r2SCAN on HSE06 geometries gives the Hf_Al–O_i complex in sapphire (Al2O3) (charge 0, spin 1/2, about C1 symmetry) (remark: this charge is never the stable one) a total net spin on aluminum atoms of -0.02 electrons, a total net spin on hafnium atoms of 0.02 electrons and a total net spin on oxygen atoms of 1.00 electrons.

DD-PBE0 on HSE06 geometries predicts that O on N's site next to Si on Al's site in wurtzite AlN (P63mc) (charge +1, spin 1/2, about Cs symmetry) (remark: this charge is never the stable one) has a total net spin on aluminum atoms of 0.09 electrons, a total net spin on nitrogen atoms of 0.25 electrons, a total net spin on oxygen atoms of 0.16 electrons and a total net spin on silicon atoms of 0.50 electrons.

DD-PBE0 on HSE06 geometries gives the Al_Zr–W_Hf complex in hafnium zirconium oxide HfZrO4 (Pc, #7) (polar orthorhombic phase, Hf and Zr in alternate (001) planes, charge +2, spin 1/2, about C1 symmetry) a total net spin on aluminum atoms of -0.01 electrons, a total net spin on hafnium atoms of -0.01 electrons, a total net spin on oxygen atoms of 1.02 electrons, a total net spin on tungsten atoms of 0.00 electrons and a total net spin on zirconium atoms of -0.01 electrons.